Crystal; Space group; System; Functional; Result
tetragonal Sn2FeTe2F2; No. 115; -; r2SCAN; mean electron effective mass 0.72 electron masses
rhombohedral ordered CsMg0.5Cd0.5Br3; No. 166; -; r2SCAN+rVV10 shifted to the HSE06 gap; "refractive index at long wavelengths 1.83; electronic permittivity 3.36; refractive index at 589 nm 1.87; birefringence at long wavelengths 0.005; birefringence at 589 nm 0.005; Abbe number 29"
TiPd2Pt5; Pbam; -; r2SCAN; "colour CIELAB (L*) 87; colour CIELAB (a*) 0.00; colour CIELAB (b*) 2; colour CIELAB (C*) 2"
trigonal Hf2Sc7; No. 162; -; r2SCAN; bulk modulus 61 GPa
monoclinic Cu2VO7P; No. 8; -; HSE06; sizes of the largest moments within atomic spheres (Cu) 0.77 μB
cubic CuCo2Ti; No. 225; -; r2SCAN; "interband ε2 (3 eV) 22; interband ε2 (5 eV) 8.5"
orthorhombic Ti4AsN2; No. 63; -; r2SCAN; "mean Bader basin volume (Ti) 9.9 Å³; mean Bader basin volume (As) 22.5 Å³; mean Bader basin volume (N) 12.0 Å³"
Gd3InO6; Cmc21; 155Gd Mössbauer spectrum; r2SCAN; mean isomer shift against a source in SmPd3 0.52 mm/s
Ca2Ni7; R-3m; -; r2SCAN; net magnetic moment 0.33 μB per atom
TiVO4; Cm; -; GW (G0W0@r2SCAN); "computed least direct gap 1.32 eV; computed band gap with spin-orbit coupling 1.08 eV; distance between the two spins' valence tops 2.42 eV; distance between the two spins' conduction bottoms 0.20 eV; quasiparticle weight at valence top 0.65; quasiparticle weight at conduction bottom 0.67"
Cs3LaBi2Te6; C2/m; -; r2SCAN+rVV10; "nearest neighbours (Bi–Te) 3.17 Å; nearest neighbours (La–Te) 3.24 Å; nearest neighbours (Cs–Te) 3.76 Å"
orthorhombic Al4PtRhSc2; No. 38; -; r2SCAN; "nearest neighbours (Rh–Al) 2.50 Å; nearest neighbours (Pt–Al) 2.52 Å; nearest neighbours (Sc–Rh) 2.67 Å; nearest neighbours (Sc–Pt) 2.72 Å"
monoclinic RuZr4Hf; No. 12; -; r2SCAN; "states at the Fermi level per eV per atom of its element (Hf 5d) 0.66; states at the Fermi level per eV per atom of its element (Zr 4d) 0.64; states at the Fermi level per eV per atom of its element (Ru 4d) 0.20"
hexagonal In2RuHf6; No. 189; -; r2SCAN; resistivity times mean free path along worst axis 28.6 ×10⁻¹⁶ Ω m²
tetragonal InPd12Mg3; No. 123; -; r2SCAN; "shear modulus 42.0 GPa; Young's modulus 115 GPa; Poisson ratio 0.37; density 9.88 g/cm³; hydrostatic bulk modulus 148 GPa; universal anisotropy index 1.8"
rhombohedral ZnCu3Mg2; No. 166; -; r2SCAN; bulk modulus 98 GPa